First-principles data

BaSr3Mg2AsP3 [Cm] was studied in WC (remark: doubtful: it includes the strain energy of another functional's geometry), where its mixing energy relative to BaSr3Mg2As4 and BaSr3Mg2P4 in the Cm structure equals 0.661 meV atom⁻¹.